Calculated properties

Mg3CdO4 (Cm), under 2 GPa pressure / PBEsol / electron effective mass: 0.29 m0
MgMn7Cr4O16 (C2) / PBE+U / cell parameter a: 8.956 angstrom / cell parameter along the b axis: 8.333 angstrom / cell length c: 8.529 angstrom / angle between the a and c axes of the conventional cell: 90.00 degrees
PtCu2 (Immm) / PBE (remark: doubtful) / D_calc: 13.44 g/cm³ / average nearest-neighbour interatomic distance: 2.628 angstrom
AlInN2 (P4/nmm), at the lattice parameters of ScInN2 / r2SCAN / calculated E_gap: 1.16 eV; vs experiment: Al0.5In0.5N (alloy, wurtzite, P63mc): optical gap = 2.56 eV (film, sputtered on sapphire, degenerate n-type 10^20-10^21 cm-3, Burstein-Moss shifted)
Cu5NiSn2 (Pmm2), [001] axis strained by +2.4%, remaining dimensions unchanged / LDA / electronic DOS in a window of about ±0.2 eV centered on the Fermi energy: 0.339 states/eV per atom / uniaxial stress (+ tensile, − compressive): 3.579 GPa
InGe2SbS5, 2D sheet / HSE06@PBE (remark: doubtful) / ionisation energy: 5.60 eV
VMoO5, 2D sheet, in-plane uniaxial ε = +1%, ⊥ shortest lattice translation / PBEsol (remark: doubtful) / maximum local spin moment: 0.336 μB
AlBAs2 (P3m1) / PBEsol / electronic DOS in a window of about ±0.2 eV centered on the Fermi energy: 0.313 states/eV per atom